Q: What does hybrid DFT (HSE06) give for Mo on Al's site in alpha-Al2O3 (R-3c) (net spin 3 μB at charge 0 and 2 μB at charge -1) (remark: such energies were too low in their lab check)?
A: The vertical luminescence energy for conduction-band electron capture, initial defect charge 0 is 0.36 eV, the vertical optical transition energy for electron ionization at q = -1 is 2.68 eV, the classical (Franck-Condon) emission energy for radiative hole capture at charge -1 is 5.43 eV and the vertical photoionization energy for hole emission from charge state 0 is 7.75 eV.

Q: What does PBEsol on HSE06 geometries give for the F–Zr complex (F_O–Zr_La) in hexagonal La₂O₃ (charge -1, spin 1/2, on the O site with 6 La at a mean 2.73 Å, about C1 symmetry, nucleus: La with 6 O at 2.35 to 2.93 Å and 1 F at 2.77 Å, with the most spin) (remark: the cell is far too small for this state)?
A: The net spin within the atom's Voronoi cell is 0.108 electrons.

Q: What does RPBE on rescaled r²SCAN geometries give for a Br interstitial defect in AlOs (Pm-3m, cubic) (most stable site, Br next to 2 Al and 4 Os, Br taken from HBr with release of H2) (remark: not checked against measurements; the small cell strains the interstitial, raising its energy)?
A: The heat of solution without zero-point correction is 8.68 eV and the solution energy E_sol with r²SCAN ZPE is 8.70 eV.

Q: What does r²SCAN+rVV10 give for a top Cu atom (originally bonded to 1 O) carrying 1 Cl and 1 CO (the surface has 1 H on its O atoms) on bare Cu2O(111) (1.24 nm² cell) (remark: a state may be metastable; its electronic state is in doubt)?
A: The q_Bader(Cu) is 0.48 e, the net Bader charge of all ligands is -0.66 e, the Cu atom outward displacement is 1.96 angstrom and the remaining surface coordination of the Cu atom, ligands excluded is 0.

Task: estimate the RPBE//r²SCAN+rVV10 result for the reaction OMe* → H2C=O* + H* (ligand's decomposition on a metal; following MeOH → OMe* + H) on bare Rh(111) (0.99 nm² cell) (remark: its electronic state is in doubt; r2SCAN+rVV10's magnetism here may be an artefact).
Answer: ΔE‡ 0.70 eV and reverse barrier 0.65 eV

Task: estimate the r²SCAN+rVV10 result for the etch step (*N)2(*NH)SiF + F2(g) → (*N)2SiF2···*NHF (F2 adding across the Si-N back bond (to *NH)) on amorphous Si₃N₄ surface bearing 4.3 fluorine atoms and 4.3 NH groups per square nanometer (at the Si that starts bonded to F at 1.59, N at 1.69, N at 1.80 and N at 1.84 Å, 1.16 nm² cell) (remark: one patch of a glass that a learned potential made; one site of one small amorphous model; the surface is metastable, as it has a lower form).
Answer: highest occupied orbital energy of the initial slab on the absolute vacuum scale -6.24 eV and lowest unoccupied orbital energy of the initial slab on the absolute vacuum scale -2.20 eV

Q: What does r²SCAN+rVV10 give for Ge(110):H, one H on each top Ge atom, after substituting Cl for 4.4 H per nm² (1.36 nm² cell) (remark: this method missed its lab check on level shifts)?
A: The change in the vacuum level from the unmodified surface, with potentials aligned deep in the slab is 1.16 eV.

Q: What does HSE06 on r²SCAN geometries give for AlAs (F-43m) (in compression along [111], other stresses relaxed) (remark: not checked against measurements; a rough estimate, from a coarse k-mesh; in r2SCAN an instability sets in before the peak)?
A: The theoretical compressive strength estimated at the r2SCAN peak-stress strain is 25.8 GPa.

Q: What does optB88-vdW//rev-vdW-DF2 give for the reaction MoH2Cp2* + H* → MoHCp2* + H2* on Mo(110) precovered with 11.4 H per nm² (1.75 nm² cell) (remark: the same calculation in rev-vdW-DF2 missed its lab check on clean surfaces' barriers; the barrier may be far too high, as the path may not begin at the reactant's lowest pose; the clean surface was searched harder than the layer; the clean surface's cell may differ in width; the clean surface's value is doubtful)?
A: The coverage-induced shift of the transition-state energy from its clean-surface value, both relative to the gas phase is 1.23 eV.

Q: What does HSE06-D3//r²SCAN+rVV10 give for acetic acid adsorbed on bare anatase TiO2(001) (coverage 0.78 per nm², intact) (remark: the real surface's reconstruction is left out; the surface is metastable, as it has a lower form; at best metastable, as a reacted form is lower in r2SCAN+rVV10; a bond of the surface opens)?
A: The adsorption energy, defined as E(adsorbate/surface) − E(surface) − E(free adsorbate) is -2.28 eV.

Task: estimate the r²SCAN+rVV10 result for one Ne atom in non-crystalline Al₃O₃N (at one cell's bottleneck, in a ring of 5 Al, 1 N and 4 O atoms, centred 1.07 Å from the nearest atom of the undisturbed glass, closest contact Ne to Al 2.10 Å) (remark: not checked against measurements; a learned potential made the glass; bonds of the glass change).
Answer: overall permeation barrier along the optimal minimum-energy path (MEP) through the glass, referenced to the isolated gas species 3.03 eV, diffusion activation energy E_D (maximum along the most favourable pathway through the glass, measured from the most stable site) 2.42 eV and zero-point energy (ZPE) correction to the energy barrier for permeation 0.04 eV

Task: estimate the rev-vdW-DF2 result for SiHCH₃* → CH₃* + SiH* on Si-terminated Mo₅Si₃(110).
Answer: breaking C-Si bond distance at the TS 2.28 angstrom, abs(ν_imag) at the TS, rigid slab 197 cm-1, net adsorbate charge at the transition state from Bader analysis -0.18 e and zero-point energy contribution to the forward activation barrier -0.04 eV

Task: estimate the optB88-vdW//rev-vdW-DF2 result for the reaction TiCpCl3* → TiCpCl2* + Cl* on Si-terminated C54-TiSi2(111) precovered with 3.3 (Cp) per nm² (1.82 nm² cell) (remark: the same calculation in rev-vdW-DF2 missed its lab check on clean surfaces' barriers; only an estimate, as no saddle converged; the clean surface's cell may differ in width; it binds differently on the clean surface).
Answer: coverage-induced shift of the transition-state energy from its clean-surface value, both relative to the gas phase 0.46 eV

Q: What does PBEsol on rescaled r²SCAN geometries give for S bound to the Si vacancy in IrSi (Pnma, orthorhombic) (S next to 6 Ir and 2 Si, including the vacancy's formation, S taken from H2S with release of H2, removed Si referred to the pure element) (remark: not checked against measurements)?
A: The heat of solution without zero-point correction is 2.08 eV and the solution energy E_sol with r²SCAN ZPE is 2.00 eV.

Q: What does PBEsol ΔSCF on r²SCAN+rVV10 geometries give for a surface Zn atom (bonded to 3 O, and to O of the adsorbate; 1.3 Å below the adsorbate-free surface's top heavy atom) beside the adsorbed product of the step O-ZnEt* + OH → O-Zn(OH)* + Et (earlier: ZnEt2 binds at O-H and loses Et as C2H6) on hydroxyl-covered wurtzite-type ZnO(0001) bearing 5.6 bridge-bonded OH groups per square nanometer (coverage 0.92 per nm²) (remark: its lab check passed, but had no case like this; the slab has an unscreened polarization field; the slab's own field lowers the top's lines by roughly 0.2 eV against the substrate's; the product may have lower forms)?
A: The Zn 2p3/2 core-level shift with respect to the substrate line is 0.30 eV.

Task: estimate the ωB97M-V//ωB97X-D3(BJ) result for the reactant complex of the gas-phase protolysis Cu(dmap)2 + HCOOH → Cu(HCOO)(dmap) + Hdmap (doublet; Hdmap: 1-dimethylamino-2-propanol, dmap: 1-dimethylamino-2-propoxide) (remark: not checked against measurements).
Answer: relative enthalpy ΔH at 298 K (isolated reactants taken as zero) -68.8 kJ/mol

Task: estimate the RPBE//rev-vdW-DF2 result for the reaction SiH3N(CH3)2* → SiH2N(CH3)2* + H* on Ni-terminated δ-Ni2Si(100) (axes b < a < c) precovered with 13.4 Si per nm² (1.05 nm² cell) (remark: the surface itself rearranges; the reactant is unbound in this method, so this means little).
Answer: barrier height from the adsorbed reactant to the transition state 0.52 eV

Q: What does hybrid DFT (HSE06) give for an O atom (bonded to 3 Si at 1.77 to 1.93 Å; 2.6 Å from the defect's centre; 0.6 Å into the Si from the interface) at interstitial H (charge +1; 0.1 Å into the Si from the interface) in a stack of Si(001) with an overlayer of Si₄O₅N₂ (remark: one small model of the interface; includes a wider rearrangement of the stack; atoms move off their sites)?
A: The oxygen partial atomic charge (IAO scheme, ground state) is -0.81 e.

Task: estimate the hybrid DFT (HSE06) result for the Pt–Se complex (Pt_Si–Se_Si) in diamond cubic Si (Fd-3m, cubic) (charge +1, spin 1/2, about C1 symmetry, nucleus: Si with 1 Pt at 2.32 Å and 3 Si at 2.33 to 2.41 Å, 2.32 Å from the atom with the most spin) (remark: sensitive to the k-mesh; rough, as it's sensitive to the k-mesh; the isotropic part lacks core polarization).
Answer: smallest-magnitude principal value of the ²⁹Si hyperfine tensor -37.5 MHz, ²⁹Si hyperfine parameter A_2 (principal values ordered by magnitude) -39.5 MHz and largest-magnitude principal value of the ²⁹Si hyperfine tensor -68.1 MHz

Task: estimate the PBEsol on r²SCAN+rVV10 geometries result for the short-circuited TiN(111)/wz-AlN(0001)/TiN(111) heterostructure with each electrode terminated by its Ti plane (8 cation planes thick, rock-salt TiN strained to fit the film, abrupt single-domain model, with 1 N added for each outermost cation at its top interface, at the top electrode) (remark: the same calculation in r2SCAN+rVV10 missed its lab check; an electrode reconstructed; includes any change in the interface's bonding).
Answer: ΔΦ_B for electrons (P away from electrode − P toward electrode) 0.64 eV

Task: estimate the DD-r²SCAN result for a vacancy of O in rutile GeO2 (P42/mnm) (net spin 0 μB at charge +2 and 1 μB at charge +1) (remark: one charge is never the lowest (negative U); from an extrapolated curve; such barriers missed their lab check, and real ones can be far lower).
Answer: classical barrier for electron capture at charge state +2 (configuration-coordinate diagram) 0.02 eV, electron capture barrier from Marcus theory (initial charge state +2) 0.01 eV and hole capture barrier from Marcus theory (initial charge state +1) 0.73 eV

Task: estimate the r²SCAN-D4/SMD//B3LYP-D4 result for the reaction CH₃C(O)OOH + Si(OH)₃(Ge(SiH₃)₃) → CH₃COOH + Si(OH)₃(OGe(SiH₃)₃) in aqueous solution (undissociated molecules at 1 mol/L in pure water, no explicit solvent) (remark: checked against only a few measurements).
Answer: Gibbs free energy of reaction at 25 °C -426.2 kJ/mol

Task: estimate the r²SCAN+rVV10 result for the etch step NF3(g) → F (on 1 C) + NF2 (near the surface, with no covalent bond to it) (NF3 breaking its N-F bond) on clean, unpassivated diamond(100) (2 × 1) with non-buckled dimers (1.01 nm² cell) (remark: not checked against measurements; r2SCAN+rVV10's magnetism here may be an artefact).
Answer: adsorption energy of the pre-reaction complex (negative if exothermic) -0.20 eV

Task: estimate the DFT (r2SCAN) result for an O atom (bonded to 4 Ga; 2.56 Å from the defect) at interstitial H (charge +1; as a hydroxyl; nearest metals Ga at 2.3 Å, Ga at 2.5 Å, Ga at 2.5 Å, Ga at 2.7 Å and Ga at 3.2 Å) in amorphous ternary oxide containing indium and gallium in a mole ratio of 1 to 5 (remark: such values missed their lab check; a learned potential made the glass).
Answer: ¹⁷O quadrupole coupling constant (C_Q) -3.17 MHz and η_Q 0.75